formula & system & theory & remark & net spin on the atom (in its Voronoi cell) [electrons] \\
\hline
4H-silicon carbide & Al substitutional on Si, 4H polytype, charge 0, spin 1/2, on the hexagonal site of Si, about C1 symmetry, nucleus: C with 3 Si at 1.85 to 1.86 Å and 1 Al at 2.01 Å, with the most spin & r2SCAN on HSE06 geometries & the cell is far too small for this state; sensitive to the k-mesh & 0.083 \\